r2SCAN run on orthorhombic ZnNi3N [Cmcm] finished: computed band gap E_g = 0.00 eV [measured: ZnNi3N (perovskite, Pm-3m): band gap 0 eV (a metal, no gap)]